Simulation summary

We ran LDA+U on Br replacing O (site 1 of 2) in tavorite FeSO₄F (C2/c) (1 in 16) (remark: not the ground state) and found that its net spin magnetic moment per cell is 19 μB and its largest local magnetic moment (spin contribution) is 4.164 μB. When the (11-20) facet of AlLaSi₂ (P-3m1) (4.2 Å film) is calculated with r²SCAN, the work function Φ is 3.8 eV. When neutral H at an interstitial site in Zn₆Au₆Ca (P6/mmm) (39-atom cell) is calculated with r²SCAN, the maximum atomic displacement in the host lattice is 0.523 Å. We ran HISS on stannite SnZnAg₂S₄ and found that its calculated largest gap near EF is 1.827 eV and its calculated electronic gap between occupied and empty levels is 1.827 eV. When the (100) facet of SnAgBaNaSe₄ (I-4) (14.8 Å film) is calculated with PBEsol+D3(BJ)+SOC, the VBM depth below vacuum is 5.3 eV. We ran LDA on Sn substituting for Mo (site 1 of 2) in BaMo6Te6 (P-6) (1 in 12) and found that its calculated largest gap near EF is 0.218 eV and its calculated electronic gap between occupied and empty levels is 0.218 eV. When the (100) facet of InPd₂Y₂ (P4/mbm) (11.5 Å film) is calculated with r2SCAN+SOC, the surface energy is 1.4 J m-2. When Pd replacing Al in Heusler AlRu₂Nb (1 in 8) is calculated with r²SCAN, the energy of substitution is 3.2 eV. We ran GGA-PBEsol on neutral Nb on the Mg site in Nb₂MgS₄ (Pnnm) (28-atom cell, from the pure elements) and found that its formation energy is 1.6 eV. We ran PET-OMat-S+D3(BJ) (machine-learned potential) on a neutral As vacancy (3-fold site) in As2Se3 (C2/m) (30-atom cell, As-rich) (remark: doubtful: the cell's symmetry or starting geometry may have kept it from a lower structure) and found that its formation energy is 1.6 eV. We ran HSE06 on the (010) surface of Hf4Zr2CN5 (C2/m) (14.5 Å film) and found that its DOS within ~0.2 eV of EF is 0.303 states/eV per atom. We ran r²SCAN on the (001) facet of RuAsSe (P2₁/c) (8.5 Å film) and found that its surface energy is 0.9 J m-2. We ran HSE06 on In replacing Al in Al₄Ni₃Pt (I4/mmm) (1 in 16) and found that its DOS within ~0.4 eV of EF is 0.319 states/eV per atom. When the (11-20) surface of RuRh2Pd (R-3m) (8.0 Å film) is calculated with r2SCAN+SOC, the DOS within ~0.2 eV of EF is 1.281 states/eV per atom. When La₄Ba₃O₉ (R3) is calculated with SevenNet-l3i5 (machine-learned potential), the V/N is 20 A^3/atom. When a sheet of SnZnS2 (Cm) (3 layers) is calculated with MS-PBEl (remark: doubtful), the VBM depth below vacuum is 5.9 eV. When the (100) surface of SrPdAgAs2 (P4/nmm) (4.4 Å film) is calculated with GGA-PBEsol, the surface energy is 0.8 J m-2. We ran HSEsol on Zr replacing Nb in Nb₂Ge (I4/mcm) (1 in 16) and found that its DOS within ~0.4 eV of EF is 0.517 states/eV per atom. We ran r2SCAN+D3(BJ) on I replacing Te (next to 2 Hf and 1 Zr) in ordered Hf₀.₇₅Zr₀.₂₅S₁.₂₅Te₀.₇₅ (Pm) (1 in 6) (remark: doubtful: the moment doesn't fit the electron count, so bands are partly filled on this k-mesh) and found that its net spin magnetic moment per cell is 0.568 μB and its largest local magnetic moment (spin contribution) is 0.142 μB. When a (110) film of RuCo2Al (about 8 Å thick, with Ga for the outermost Al) is calculated with HSEsol, the DOS within ~0.2 eV of EF is 0.336 states/eV per atom, the spin polarisation near the Fermi level is -18.32 % and the largest local magnetic moment (spin contribution) is 2.008 μB. When a neutral Zn vacancy in a sheet of ZnBr₂ (36-atom cell, Zn-rich) is calculated with r²SCAN, the formation energy is 4.6 eV. We ran N12-SX on the (110) facet of Mg₃Ba (Fm-3m) (5.5 Å film) and found that its work function Φ is 2.3 eV. We ran GGA-PBEsol on Au substituting for Mg in orthorhombic MgGeN2 (Pna21) (1 in 8) and found that its energy of substitution is 5.2 eV. When ordered Si₀.₃₇₅Ge₀.₆₂₅O₂ (P1) is calculated with SevenNet-l3i5+D3(BJ) (machine-learned potential), the V/N is 13 A^3/atom. We ran AM05 on Mg replacing Si (site 2 of 7) in Si₇C (Pm) (1 in 28) and found that its DOS within ~0.4 eV of EF is 0.141 states/eV per atom. When PtY₃Mg₃Si₂ (P-62m) is calculated with LDA (remark: doubtful: it includes the strain energy of another functional's geometry), the ΔEf is -0.8 eV/atom. We ran r²SCAN on Ga replacing Pt (next to 8 Fe and 4 Pt) in Pt₃Fe₅ (Cmmm) (1 in 12) and found that its lattice constant a is 7.268 Å, its length of lattice vector b is 7.733 Å, its lattice parameter c is 3.841 Å, its avg. dopant–NN distance (12 neighbors) is 2.667 Å and its relative variation of the volume per atom is -0.536 %. We ran EV93 on Be replacing Ni in 2H-NiBaO₃ (1 in 6) and found that its net spin magnetic moment per cell is 1.998 μB and its largest local magnetic moment (spin contribution) is 0.453 μB. We ran optB86b-vdW on the (100) surface of Rh3Al (I4/mmm) (7.6 Å film) (remark: doubtful: it includes the strain energy of another functional's geometry) and found that its surface energy is 2.6 J m-2. When neutral Si on the Mo site in MoW₂VSi₈ (P4/mmm) (48-atom cell, from the pure elements) is calculated with HSE06 (remark: doubtful: it includes the strain energy of another functional's geometry), the formation energy is 5.9 eV. When ordered In₀.₂₅Ga₀.₇₅Se (Pm-3m) is calculated with HISS, the bulk modulus K is 69 GPa. When the (110) surface of Pd2AuSn4 (C2/m) (3.7 Å film) is calculated with SG4, the calculated energy gap is 0.0 eV.